[HISS] C dangling bond (backed by three Si, a C adatom over a second-layer C) with P in place of the C near the interface of SiO2 on the polar faces of 4H-SiC, 0.4 Å inside the amorphous SiO2 layer from interface 1, which it forms with the Si face ((0001)) of 4H-SiC (remark: one site in one model; one charge is only metastable; the same calculation in HSE06 missed its lab check): thermodynamic transition level ε(0/-1) relative to the 4H-SiC valence band maximum = 4.05 eV, thermodynamic transition level ε(-1/-2) relative to the 4H-SiC valence band maximum = 4.25 eV